Co(0001) with Sb in a quarter of its top layer was studied in r2SCAN+rVV10 (remark: the added element's arrangement is assumed), where its electron work function equals 4.5 eV.